Computed values

the CaWO4(001)/SrTe(100) heterointerface was studied in r²SCAN+rVV10 with HSE06 band edges, where its valence-band edge of CaWO4 above that of SrTe equals -4.20 eV and its conduction-band edge of CaWO4 above that of SrTe equals -0.814 eV.

Within r²SCAN+rVV10 with HSE06 band edges, the GaAs(100)/tetragonal BaTiO3(100) heterointerface, lattice match 2 is found to have a valence-band edge of GaAs above that of BaTiO3 of 2.74 eV and a conduction-band edge of GaAs above that of BaTiO3 of 0.761 eV.